First-principles data

DFT (r2SCAN) run on Sc3GeSe2 (Immm, no. 71) finished: resistivity temperature coefficient α at room temperature = 0.38 % per K, electrical resistivity at 77 K = 2.3 uOhm cm, electrical resistivity ρ at room temperature of a 8 nm wire oriented along the most favourable of the three axes = 30 uOhm cm, current-weighted MFP at room temperature = 10 nm, Drude momentum relaxation time at room temperature = 16 fs, electronic part of the thermal conductivity at room temperature derived from the electrical resistivity via the W–F law = 37 W m-1 K-1